C in P43212 was studied in GFN1-xTB (tight binding), where its isotropic shear modulus μ (Hill approximation) equals 510.9 GPa, its isotropic Young's modulus in the Voigt–Reuss–Hill (VRH) scheme equals 1141 GPa, its stiffness matrix element C11 equals 1360 GPa, its stiffness matrix element C12 equals 95.78 GPa, its stiffness matrix element C13 equals 167.3 GPa and its stiffness matrix element C33 equals 933.3 GPa. Experiment gives C (cubic, Fd-3m) a shear modulus of 532.23 GPa (298 K). Experiment gives C (diamond, Fd-3m) a Young's modulus of 1000 GPa (298 K).
Within SevenNet-0 (machine-learned potential), Pd6FeAl2 in Fmmm (remark: doubtful: it relaxed to a cell whose proportions differ from the given one's by over 8%) is found to have an isotropic shear modulus μ (Hill approximation) of 33.54 GPa, an isotropic Young's modulus in the Voigt–Reuss–Hill (VRH) scheme of 93.44 GPa, a ν$_{VRH}$ of 0.393, a longitudinal sound velocity v$_l$ (polycrystalline) of 4.484 km s⁻¹, a polycrystalline transverse sound velocity of 1.884 km s⁻¹ and a Debye temperature Θ$_D$ from the average sound velocity of 259.5 K.
Ta$_2$CoAl$_3$ in P6$_3$/mmc was studied in MACE-MPA-0 (machine-learned potential), where its isotropic shear modulus μ (Hill approximation) equals 102.4 GPa, its isotropic Young's modulus in the Voigt–Reuss–Hill (VRH) scheme equals 259.8 GPa, its stiffness matrix element C11 equals 318.6 GPa, its stiffness matrix element C12 equals 117.0 GPa, its stiffness matrix element C13 equals 117.8 GPa and its stiffness matrix element C33 equals 338.7 GPa.
Ag$_3$Cu$_7$ in C2/m was studied in PET-MAD-S 1.6 (machine-learned potential), where its isotropic shear modulus μ (Hill approximation) equals 42.96 GPa, its isotropic Young's modulus in the Voigt–Reuss–Hill (VRH) scheme equals 115.0 GPa, its ν$_{VRH}$ equals 0.339, its longitudinal sound velocity v$_l$ (polycrystalline) equals 4.285 km s⁻¹, its polycrystalline transverse sound velocity equals 2.115 km s⁻¹ and its Debye temperature Θ$_D$ from the average sound velocity equals 298.5 K.